DFT results

orthorhombic ZrO₂ (Pca2₁), Cᵢ center, under the most favourable growth conditions for the dopant, Δμ_C = 0 eV relative to the elemental phase by r²SCAN with HSE06 band edges (remark: a lower state may be missing; not checked against measurements) => E_f(q = -2, E_F = E_VBM) 12.85 eV, midgap formation energy 4.91 eV
hexagonal La₂O₃ (P3̄m1), Kᵢ center, under the most favourable growth conditions for the dopant, Δμ_K = 0 eV relative to the elemental phase by r²SCAN with HSE06 band edges (remark: a lower state may be missing; the defect may not keep this charge in a larger cell; not checked against measurements) => E_f(q = -1, E_F = E_VBM) 10.03 eV
ZnInGaO4 (R3m), Cr on Ga's site, in the growth that favours it most, with chemical potentials relative to the elements of -1.77 eV for Cr and -0.8 eV for Ga by r²SCAN with HSE06 band edges (remark: not checked against measurements) => E_f(q = +2, E_F = E_VBM) -1.62 eV, E_f(q = +1, E_F = E_VBM) -0.85 eV, E_f(q = 0, E_F = E_VBM) 1.11 eV, midgap formation energy 0.66 eV
alpha-GeTe (R3m), Cl on Te's site, in the growth that favours it most, with chemical potentials relative to the elements of -1.44 eV for Cl and -0.08 eV for Te by r²SCAN+rVV10 with HSE06 band edges + a hydrogenic model with r²SCAN's band mass (remark: not checked against measurements) => E_f(q = 0, E_F = E_VBM) 1.48 eV